[PBEsol (partly with r2SCAN force constants) + T-matrix and Boltzmann transport] wurtzite AlN (space group P63mc, No. 186), interstitial Zn (Zn_i), neutral defect, directionally averaged (remark: the same calculation in r2SCAN missed its lab check): κ_lat(300 K) at a defect concentration of 1×10¹⁷ cm⁻³ = 311 W/mK, k_L (300 K, defect conc. 1e18 cm⁻³) = 300 W/mK, 300 K lattice thermal conductivity at a defect density of 1E19 cm-3 = 234 W/mK, lattice thermal conductivity at 300 K for a defect concentration of 1 × 10²⁰ cm⁻³ = 103 W/mK, lattice thermal conductivity κ_L (300 K, 1e21 defects/cm³) = 32.3 W/mK
[PBEsol (partly with r2SCAN force constants) + T-matrix and Boltzmann transport] 3C-SiC, C-site Ca (Ca_C), charge state +3, 1 unpaired electron, off-center Ca, free-carrier scattering neglected (remark: the same calculation in r2SCAN missed its lab check on dopants that give free carriers; the defect's scattering is probably a little low; leaves out scattering by the defect's spin or reorientation; may not be converged in the phonon mesh; rough, as it's largely extrapolated to long waves; from a small supercell, whose images affect the defect strongly): lattice thermal conductivity κ_L (300 K, 1e21 defects/cm³) = 58.6 W/mK